DFT results

Crystal & Symmetry & System & Method & Result \\
\hline
orthorhombic ZrSi2O6 & #21 & (001) plane strained biaxially by +2.4%, remaining dimensions unchanged & PBEsol & energy relative to the unstrained structure 12.68 meV/atom; avg. in-plane stress (+ = tension) 4.942 GPa \\
anatase TiO2 & I41/amd & -2.25% uniaxial strain along [001], other dimensions held & rev-vdW-DF2 & energy relative to the unstrained structure 3.687 meV/atom; σ (uniaxial, tension positive) -4.545 GPa \\
ferroelectric lithium tantalate & - & +1.2% (0001) biaxial strain & PBE & energy relative to the unstrained structure 1.855 meV/atom; avg. in-plane stress (+ = tension) 2.584 GPa \\
rhombohedral ordered Ga0.5Al0.5N & #166 & -1% (0001) biaxial strain & LDA & energy relative to the unstrained structure 4.260 meV/atom; avg. in-plane stress (+ = tension) -7.262 GPa \\
tetragonal SrCaTi2O6 & #121 & under uniaxial strain of +1% in the [110] direction, other dimensions fixed & r²SCAN & energy relative to the unstrained structure 0.967 meV/atom; σ (uniaxial, tension positive) 3.096 GPa \\
2H-tin disulfide & - & uniaxially strained by -2% along [11-20] & PBE+D3(BJ) & energy relative to the unstrained structure 3.371 meV/atom; σ (uniaxial, tension positive) -2.438 GPa \\
Ga3AlN4 & P3m1 & -0.75% uniaxial strain along [0001] & PET-OMAD-S+D3(BJ) (machine-learned potential) & energy relative to the unstrained structure 0.654 meV/atom; σ (uniaxial, tension positive) -2.566 GPa \\
WSeTe & - & two-dimensional crystal, +1% uniaxial strain along the shortest lattice vector, other dimensions fixed & Stillinger-Weber (force field) & energy relative to the unstrained structure 1.115 meV/atom; σ2D (uniaxial, tensile positive) 1.046 N/m \\
tetragonal Sr2TiRuO6 & #87 & -0.5% (100) biaxial strain & MACE-MPA-0 (machine-learned potential) & energy relative to the unstrained structure 0.508 meV/atom; avg. in-plane stress (+ = tension) -1.276 GPa \\
monoclinic ScAl5N6 & #12 & uniaxially strained by +1% along [010] & PET-OMat-S+D3(BJ) (machine-learned potential) & energy relative to the unstrained structure 1.243 meV/atom; σ (uniaxial, tension positive) 4.587 GPa \\
rhombohedral NaLiTa2O6 & #155 & uniaxially strained by +1.5% along [1-100] & PET-OMat-S (machine-learned potential) & energy relative to the unstrained structure 1.723 meV/atom; σ (uniaxial, tension positive) 3.167 GPa \\
monoclinic Cu2CdSnO4 & #12 & +1.5% (001) biaxial strain & PBE & energy relative to the unstrained structure 3.789 meV/atom; avg. in-plane stress (+ = tension) 3.049 GPa \\